{"compound": "a-In–Ga–Zn–O with cation ratio In:Ga:Zn = 3:1:1", "system": "O atom (bonded to 4 In; 2.65 Å from the defect) at an O vacancy holding one H (charge -1; as H on metal; the missing O was bonded to 2 In and 2 Zn; nearest metals Zn at 1.7 Å, In at 1.9 Å, Zn at 2.2 Å, In at 2.4 Å and Zn at 3.3 Å)", "method": "DFT-r2SCAN", "remark": "such values missed their lab check; a learned potential made the glass; it may ionize in a larger cell; metals trap two of the electrons, and in HSE06 such forms are almost never as stable as charge +1", "nuclear quadrupole coupling constant C_Q of ¹⁷O [MHz]": 3.52, "EFG asymmetry parameter η": 0.42}
{"compound": "amorphous ZrO2 with one added Rh atom", "system": "Fermi level at mid-gap", "method": "r²SCAN+rVV10 on r²SCAN geometries", "remark": "not checked against measurements; a learned potential made the glass", "most stable charge state [e]": 1}
{"compound": "AlPt", "space_group": "No. 198", "system": "freestanding 1.22-nm-thick (100)-oriented thin film, 10 atomic layers, both faces Al/Pt-terminated and cut 0.92 Å above the next Al/Pt layer, with 4.2 Cl atoms/nm² adsorbed in an ordered layer on the top face, 300 K, current along the less conductive in-plane <100> axis", "method": "PBEsol on rescaled r²SCAN geometries", "remark": "not checked against measurements", "Sharvin conductance per width GSh/W at a Fermi-level offset of -0.2 eV [G₀/nm]": 5.03, "Sharvin conductance per width GSh/W at a Fermi-level offset of -0.1 eV [G₀/nm]": 3.50, "Sharvin conductance per width GSh/W at a Fermi-level offset of +0.1 eV [G₀/nm]": 4.42, "Sharvin conductance per width GSh/W at a Fermi-level offset of +0.2 eV [G₀/nm]": 4.47}
{"compound": "hydroxylated α-Al2O3(0001) slab bearing 15.3 bridging OH per square nanometer of surface", "system": "band of the bend of OH bonded to two Al (mixed with the bend of OH bonded to two Al and Ti; the 3rd highest in wavenumber of 3 such; 2 modes per cell) at the reacting site after the step O-SiMe3* + TiCl4 → O-TiCl3* + SiMe3Cl (earlier: SiMe3(NMe2) binds at O-H and loses NMe2 as HNMe2), 1.4 nm² cell", "method": "DFT-PBEsol", "remark": "not checked against measurements; the product may have lower forms; less sure, as it couples to atoms that were held; rough, from few k-points", "integrated IR absorption intensity per cell, summed over both in-plane polarisations [km/mol]": 380}